Calculated properties

formula, space group, system, method, remark, energy difference E − E(ferromagnetic start) [meV per Fe atom]
FeNaH3, P6_3/mmc, spins up-up-down-down, AM05, doubtful, 139.6
Fe-langasite Sr3Fe3Si2NbO14, -, spins 120° order, LDA, -, -88.80